With Meep, on r2SCAN with the gap of HSE06, we obtain for zinc-blende MnSe (F-43m) an extinction ratio of the wire-grid polariser at a wavelength of 193 nm of 30.0 dB and a 193 nm transmittance as a wire-grid polarizer of 31 %.

With DFT-r2SCAN, we obtain for orthorhombic RuTiO4 (Cmmm, orthorhombic) a theoretical density of 5.58 g/cm³, an energy above the lowest-energy combination of other phases of 62 meV/atom and a total density of states (TDOS) at EF of 0.11 per eV per atom.

Calculations on monoclinic InSb3O6 (C2, monoclinic) with r2SCAN+rVV10 yield a theoretical density of 6.18 g/cm³, an energy above the lowest-energy combination of other phases of 26 meV/atom and an atomization energy per atom of 4.35 eV/atom.

Calculations on tetragonal Bi3Ba4KO (I4/mcm, tetragonal) with DFT-r2SCAN yield a bulk modulus B0 of 25 GPa.

Calculations on the orthorhombic Al3Hf2(331) surface (Fdd2, orthorhombic) with DFT-r2SCAN yield a surface energy per unit area of 2.00 J/m2.

With evGW0 from r2SCAN, we obtain for triclinic B9C2N9 (P1, triclinic) a lowest direct quasiparticle bandgap at the evGW₀ level of 4.17 eV.

Calculations on 1T-silicon ditelluride with DFT-r2SCAN yield a ratio of the second-largest to the largest principal plasma energy of 1, a total solar absorptance of a smooth, flat surface of 59 %, a daylight transmittance at a film thickness of 10 nm of 41 %, a localized surface plasmon resonance quality factor −ε1/ε2 at 633 nm of 0.00, a reflectivity at 633 nm of 43 % and a polarised reflectance contrast ΔR at 633 nm of 11 points.

Calculations on orthorhombic AuTlS (Cmcm, orthorhombic) with DFT-r2SCAN yield a magnetic moment of 0.00 μB per atom.